First-principles data

| formula | symmetry | system | method | surface energy [J/m²] |
|---|---|---|---|---|
| Sc5Pd4Pt5ZnSn4 | R3m | (0001) surface plane | DFT (r2SCAN) | 1.2 |
| Ta5Ga2Sn | Fmmm | (001) surface plane | DFT (r2SCAN) | 2.1 |